Crystal; Symmetry; Functional; Remark; Result
MgMnVTe3; P-6m2; PBEsol+DMFT at 600 K, paramagnetic; -; "maximum DMFT instantaneous local moment √⟨m_z²⟩ 4.79 μB; largest persistent on-site moment along one axis in the paramagnetic DMFT solution 4.8 μB; DMFT band gap in the paramagnetic phase 0.7 eV"
BC4N; P3m1; r²SCANh; -; volume 6 Å3/atom
CsGeIBr2; P4mm; r²SCAN+rVV10; -; magnetic moment per atom 0.0 μ_B/atom
1T-LiTiS2; P-3m1; r2SCAN; -; "maximum local moment m_max 0.67 μB; magnetization 0.16 T; energy advantage of parallel spin alignment over the best alternative arrangement 3 meV per magnetic atom"
Eu2AlSiO6; Fm-3m; r2SCAN; the magnetic order is undecided; "magnetization 1.50 T; abs((N_↑ − N_↓)/(N_↑ + N_↓)) at EF 100 %; energy advantage of parallel spin alignment over the best alternative arrangement 2.1 meV per magnetic atom"
RbKPd2F6; Pmn21; r2SCAN; -; "ρ 4.79 g/cm³; decomposition energy ΔEd (compound minus competing phases) 3 meV per atom; crystal binding energy relative to isolated atoms 3.64 eV per atom"
FeO(OH); R3m; r²SCAN+rVV10; -; magnetic moment per atom 0.0 μ_B/atom
Li2CdSn; Fm-3m; the RPA on formation and cohesion (on PBEsol's orbitals); from white Sn; ΔEf^RPA -0.33 eV per atom